Simulation summary

With BEEF-vdW, we obtain for CsRb5Au2Br4 (C2/m) (biaxially strained by -1% in the (001) plane) an energy relative to the unstrained cell of 0.503 meV/atom and a mean in-plane stress, positive in tension of -0.151 GPa. Calculations on BaAgP (P-6m2) with PBEsol yield a shear modulus (Hill average) of 34.57 GPa, a Young's modulus (Hill average) of 86.83 GPa, an elastic constant C11 of 125.5 GPa, an elastic constant C12 of 45.38 GPa, an elastic constant C13 of 27.67 GPa and an elastic constant C33 of 91.62 GPa. With PET-OMat-S (machine-learned potential), we obtain for AgIn2Sn (P4mm) (remark: without LO-TO splitting) a top optical phonon of 109 cm⁻¹. With r2SCAN, we obtain for Ra2LaMoO6 (Fm-3m) a Poisson's ratio (Hill average) of 0.311, a longitudinal speed of sound in a polycrystal of 5.174 km/s, a transverse speed of sound in a polycrystal of 2.710 km/s and an elastic Debye temperature of 354.9 K.